Calculated properties

CdPtGeO5 (C2/c), substitutional nitrogen on the oxygen site, Wyckoff site 8f, x = 0.11, y = 0.21, z = 0.62, chemical potentials fixed by the decomposition phases | r2SCAN with HSE06 band edges (remark: further charges may be stable) | formation energy with the Fermi level at midgap 3.85 eV
ZnP4 (P41212), substitutional sulfur on the phosphorus site, site multiplicity 8, Wyckoff letter b, coordinates 0.01, 0.9, 0.13 | DFT-HSE06 | (−1/+1) defect level above the top of the valence band 1.15 eV | (−1/+1) defect level below the bottom of the conduction band 0.40 eV
Ag2SnSe3 (Imm2), silver self-interstitial, at the defect's most favorable μ limit | r2SCAN+rVV10 with HSE06 band edges | formation energy in the +1 charge state with the Fermi level at the valence band maximum 0.36 eV | formation energy in the 0 charge state with the Fermi level at the valence band maximum 0.41 eV
luzonite-type InGa3As4, arsenic-site vacancy | DD-RSH-CAM | (0/+1) defect level above the top of the valence band 0.77 eV | (0/+1) defect level below the bottom of the conduction band 0.37 eV | (−1/0) defect level above the top of the valence band 0.82 eV | (−1/0) defect level below the bottom of the conduction band 0.32 eV
Nb5Se4 (I4/m), (100) surface, ending in Se over Nb | DFT-r2SCAN | isotropic surface stress f (tensile positive) 0.4 N/m
Ba3MgTa2O9 (P-3m1), Ba vacancy, site 2d at 1/3 2/3 0.34 | r2SCAN with HSE06 band edges (remark: further charges may be stable) | number of unpaired electrons in the +2 charge state 0.00 | number of unpaired electrons in the -1 charge state 1 | number of unpaired electrons in the -2 charge state 0.00
CrGeWO6 (P42nm), (110) surface, ending in O (out of 3 O) over 2 O (out of 3 O) and Cr2Ge2W2O6 | r2SCAN+U | γ_surf 1.23 J/m²
RbKS (Pnma), substitutional chlorine on the sulfur site, at the defect's most favorable μ limit | r2SCAN+rVV10 with HSE06 band edges | formation energy in the +1 charge state with the Fermi level at the valence band maximum -2.04 eV | formation energy in the 0 charge state with the Fermi level at the valence band maximum 1.30 eV
C8H4O4Zn (P21/c) | DFT-HSE06 | calculated bandgap in the monolayer limit 4.87 eV
LaAuBi2(101) surface (P4/nmm), Bi termination above AuBi | r2SCAN+rVV10 | displacement of surface bismuth atoms away from the middle of the slab 0.01 Å
Be2PN3 (Cmc21), substitutional sulfur on the nitrogen site, Wyckoff site 8b, x = 0.16, y = 0.17, z = 0.38, growth conditions minimizing the defect formation energy | r2SCAN with HSE06 band edges | formation energy in the +1 charge state with the Fermi level at the valence band maximum -0.14 eV | formation energy in the 0 charge state with the Fermi level at the valence band maximum 4.94 eV | formation energy in the -1 charge state with the Fermi level at the valence band maximum 10.08 eV | formation energy in the -2 charge state with the Fermi level at the valence band maximum 16.07 eV | formation energy in the -3 charge state with the Fermi level at the valence band maximum 21.81 eV
CaCu5-type LaCo5(10-11) surface (P6/mmm), half a plane of Co termination above Co and LaCo2 | DFT-r2SCAN | work function φ 3.66 eV
Ca2LaZn4Si4 (Immm), neutral silicon-site vacancy, Wyckoff 4i, x = 0, y = 0, z = 0.31, silicon-rich growth | DFT-r2SCAN | unrelaxed defect formation energy 1.60 eV
BiSbS3(001) surface (Pnma), S termination above Sb | r2SCAN+rVV10 | displacement of surface sulfur atoms away from the middle of the slab 0.00 Å
AlTe2 (C2/m) | DFT-HSE06 | calculated bandgap in the monolayer limit 1.34 eV
La3As2 (R-3m) | r2SCAN+rVV10 | layer strain upon isolation from the bulk -0.5 % | interlayer d-spacing of the bulk 10.26 Å | nearest atom-pair distance across the interlayer gap 4.11 Å
BN (F-43m), substitutional carbon on the boron site complexed with a nitrogen-site vacancy | DFT-HSE06 (remark: C_B–v_N can rearrange into a lower defect; v_N can rearrange into a lower defect) | pairing energy for C(B)^+1 + V(N)^+1 -> (C(B)–V(N))^+2 (isolated defects minus complex) -0.09 eV | pairing energy for C(B)^+1 + V(N)^0 -> (C(B)–V(N))^+1 (isolated defects minus complex) 2.01 eV | pairing energy for C(B)^+1 + V(N)^-1 -> (C(B)–V(N))^0 (isolated defects minus complex) 2.97 eV
MgZn3S4 (I-42m), sulfur self-interstitial, at the defect's most favorable μ limit | r2SCAN with HSE06 band edges | formation energy in the +2 charge state with the Fermi level at the valence band maximum 1.06 eV | formation energy in the +1 charge state with the Fermi level at the valence band maximum 1.33 eV | formation energy in the 0 charge state with the Fermi level at the valence band maximum 1.88 eV | formation energy in the -2 charge state with the Fermi level at the valence band maximum 8.60 eV
Y2ZnSe4 (Fd-3m), F on Se's site, in the growth that favours it most | r2SCAN+rVV10 with HSE06 band edges | formation energy in the +1 charge state with the Fermi level at the valence band maximum -0.63 eV | formation energy in the 0 charge state with the Fermi level at the valence band maximum 0.41 eV
ZnBe3Te4 (P-43m), Te vacancy, in the growth that favours it most | r2SCAN with HSE06 band edges (remark: further charges may be stable) | formation energy in the +2 charge state with the Fermi level at the valence band maximum 1.06 eV | formation energy in the +1 charge state with the Fermi level at the valence band maximum 2.26 eV | formation energy in the 0 charge state with the Fermi level at the valence band maximum 2.96 eV | formation energy in the -1 charge state with the Fermi level at the valence band maximum 4.67 eV | formation energy in the -2 charge state with the Fermi level at the valence band maximum 6.91 eV | formation energy in the -3 charge state with the Fermi level at the valence band maximum 9.73 eV
hexagonal La2O3 (P-3m1), Zr on La's site next to interstitial O | DFT-r2SCAN (remark: the host may rearrange around Zr_La–O_i(-3)) | (−3/−1) defect level above the top of the valence band 4.34 eV
Li4WO5 (P-1), substitutional niobium on the tungsten site | r2SCAN with HSE06 band edges | (−1/0) defect level above the top of the valence band 1.45 eV | (−1/0) defect level below the bottom of the conduction band 3.61 eV
LiTaO2 (P63/mmc), (0001) surface, ending in half a plane of Li over O | DFT-r2SCAN (remark: The ionisation energy lies outside the usual range, so it may be wrong) | unoccupied surface-state depth (E_c − E_ss) 1.77 eV | isotropic surface stress f (tensile positive) -1.1 N/m
BaAuSF (Cmme), gold-on-barium antisite | r2SCAN with HSE06 band edges (remark: further charges may be stable) | zero-phonon energy for hole capture at a centre of charge -2 2.02 eV | reorganization energy for hole capture by the q = -2 defect 0.59 eV | average phonon energy ⟨ħω⟩ for hole trapping at a defect of charge -2 18 meV | classical hole capture barrier (q = -2) 0.85 eV | PL peak position for radiative hole capture by the -2 charge state 1.42 eV | emission FWHM at 300 K for hole capture in charge state -2 0.42 eV